Simulation summary

orthorhombic Sr2BiNbO6 (Pmm2, no. 25) | DFT-PBEsol | volume: 16.6 Å³ per atom
orthorhombic NaLaZr2O6 (Pmm2, no. 25) | SevenNet-l3i5 (machine-learned potential) | formation energy: -3.10 eV per atom